Computed values

PBE0-D3(BJ) on r2SCAN+rVV10 geometries predicts that one Ne atom in a-SiOCN (11 at.% H, Si40O40N18C10H14 supercell) (bottleneck in one cell, ring of 11 Si + 2 C + 2 N + 7 O, center 2.25 Å from the closest atom of the pristine glass, closest contact d(Ne–H) = 2.30 Å) (remark: not checked against measurements; the glass is a bond-switching model; the top is approximate, as no saddle converged) has a barrier to permeation (highest point of the easiest path through the glass, relative to the free gas) of 0.04 eV and a barrier to diffusion (highest point of the easiest path through the glass, relative to the lowest site) of 0.13 eV. r2SCAN+rVV10 predicts that one triplet O2 molecule in fluorinated silicate glass (SiOF) containing 7 at.% F (Si36F8O68 cell) (remark: not checked against measurements; the glass is a bond-switching model; the search can miss sites where the gas takes an electron or reacts; in some cells the top is approximate, as no saddle converged) has a barrier to permeation (highest point of the easiest path through the glass, relative to the free gas, median over 5 cells) of 0.28 eV, a barrier to permeation with zero-point energy (highest point of the easiest path through the glass, relative to the free gas, median over 5 cells) of 0.32 eV, a barrier to diffusion (highest point of the easiest path through the glass, relative to the lowest site, median over 5 cells) of 0.59 eV and a barrier to diffusion with zero-point energy (highest point of the easiest path through the glass, relative to the lowest site, median over 5 cells) of 0.61 eV. r2SCAN on r2SCAN+rVV10 geometries gives one Cl2 molecule in organosilicate glass (SiCOH) in porous form (methyl:Si = 2:3, cell formula Si27C18O45H54) (closest guest–host pair Cl···H at 2.64 Å, in one cell's bottleneck centred 3.03 Å from the nearest atom of the glass without the guest) (remark: not checked against measurements; the glass is a bond-switching model; for the intact gas, which may also react with the glass; a lower path may be missing) a barrier to permeation (highest point of the easiest path through the glass, relative to the free gas) of -0.12 eV and a barrier to diffusion (highest point of the easiest path through the glass, relative to the lowest site) of 0.09 eV. r2SCAN+rVV10 predicts that one H2 molecule in amorphous phase of Al3O3N (diffusion bottleneck of a single cell, in an Al5N1O4 ring, centered 1.87 Å from the closest atom of the guest-free glass, closest contact d(H–O) = 2.02 Å) (remark: not checked against measurements; a learned potential made the glass; bonds of the glass change; for the intact gas, which may also react with the glass) has a barrier to permeation (highest point of the easiest path through the glass, relative to the free gas) of 1.70 eV, a barrier to diffusion (highest point of the easiest path through the glass, relative to the lowest site) of 1.12 eV and a zero-point correction to the barrier to permeation of 0.17 eV. r2SCAN+rVV10 gives one HCl molecule in amorphous Si4O5N2 (at one cell's bottleneck, in a ring of 7 Si, 3 N and 4 O atoms, centred 2.23 Å from the nearest atom of the undisturbed glass, closest contact H to O 1.62 Å) (remark: not checked against measurements; a learned potential made the glass; for the intact gas, which may also react with the glass; the top is approximate, as no saddle converged) a barrier to permeation (highest point of the easiest path through the glass, relative to the free gas) of 1.32 eV, a barrier to diffusion (highest point of the easiest path through the glass, relative to the lowest site) of 1.54 eV and a zero-point correction to the barrier to permeation of 0.08 eV. PBE0-D3(BJ) on r2SCAN+rVV10 geometries predicts that one H2 molecule in non-crystalline SiC hydrogenated to 42 at.% H (cell formula Si40C44H60) (bottleneck of the migration path in one cell (ring of 12 Si, 12 C), centred 1.54 Å from the nearest unperturbed host atom, with a shortest contact of 1.50 Å between H and H) (remark: not checked against measurements; the glass is a bond-switching model) has a barrier to permeation (highest point of the easiest path through the glass, relative to the free gas) of 0.69 eV and a barrier to diffusion (highest point of the easiest path through the glass, relative to the lowest site) of 0.76 eV. PBE0-D3(BJ) on r2SCAN+rVV10 geometries gives one H2O molecule in phosphosilicate glass (P/Si molar ratio 0.125, simulated as Si32P4O74) (diffusion bottleneck of a single cell, in an Si6P1O7 ring, centered 2.32 Å from the closest atom of the guest-free glass, closest contact d(H–O) = 2.05 Å) (remark: not checked against measurements; the glass is a bond-switching model; one of the path's saddles is unconfirmed, so the barrier may be too low) a barrier to permeation (highest point of the easiest path through the glass, relative to the free gas) of 0.12 eV and a barrier to diffusion (highest point of the easiest path through the glass, relative to the lowest site) of 0.64 eV. rev-vdW-DF2 on r2SCAN+rVV10 geometries gives one He atom in hydrogenated amorphous silicon carbonitride (SiCN:H) with 39% H (modelled as Si36N22C28H54) (at one cell's bottleneck, in a ring of 13 Si, 10 C and 3 N atoms, centred 1.98 Å from the nearest atom of the undisturbed glass, closest contact He to H 2.04 Å) (remark: not checked against measurements; the glass is a bond-switching model) a barrier to permeation (highest point of the easiest path through the glass, relative to the free gas) of 0.16 eV and a barrier to diffusion (highest point of the easiest path through the glass, relative to the lowest site) of 0.21 eV. r2SCAN+rVV10 predicts that one CO molecule in organosilicate glass (SiCOH) with one methyl group to each Si (modelled as Si22C22O33H66) (at one cell's bottleneck, centred 1.75 Å from the nearest atom of the undisturbed glass, closest contact C to H 2.43 Å) (remark: not checked against measurements; the glass is a bond-switching model; what the saddle joins is unconfirmed; the top is approximate, as no saddle converged) has a barrier to permeation (highest point of the easiest path through the glass, relative to the free gas) of 0.05 eV, a barrier to diffusion (highest point of the easiest path through the glass, relative to the lowest site) of 0.26 eV and a zero-point correction to the barrier to permeation of 0.03 eV. r2SCAN+rVV10 gives one Ne atom in amorphous phase of Si3N4 (remark: not checked against measurements; a learned potential made the glass; in some cells the top is approximate, as no saddle converged) a barrier to permeation (highest point of the easiest path through the glass, relative to the free gas, median over 5 cells) of 4.38 eV, a barrier to permeation with zero-point energy (highest point of the easiest path through the glass, relative to the free gas, median over 5 cells) of 4.43 eV, a barrier to diffusion (highest point of the easiest path through the glass, relative to the lowest site, median over 5 cells) of 4.11 eV and a barrier to diffusion with zero-point energy (highest point of the easiest path through the glass, relative to the lowest site, median over 5 cells) of 4.13 eV. rev-vdW-DF2 on r2SCAN+rVV10 geometries gives one CH4 molecule in borophosphosilicate glass (Si28B6P4O75, B:P:Si = 3:2:14) (at the diffusion bottleneck of one supercell, ring containing 4 Si, 1 B, 2 P and 7 O, centred 1.94 Å from the nearest atom of the undistorted network, closest approach H···O 2.14 Å) (remark: not checked against measurements; the glass is a bond-switching model) a barrier to permeation (highest point of the easiest path through the glass, relative to the free gas) of 2.12 eV and a barrier to diffusion (highest point of the easiest path through the glass, relative to the lowest site) of 2.39 eV. r2SCAN on r2SCAN+rVV10 geometries predicts that one CO2 molecule in SiO2 (amorphous, low density) (remark: not checked against measurements; the glass is a bond-switching model; in some cells what the saddle joins is unconfirmed, or a lower path may be missing, or the top is approximate, as no saddle converged, or one of the path's saddles is unconfirmed, so the barrier may be too low) has a barrier to permeation (highest point of the easiest path through the glass, relative to the free gas, median over 5 cells) of -0.01 eV and a barrier to diffusion (highest point of the easiest path through the glass, relative to the lowest site, median over 5 cells) of 0.22 eV.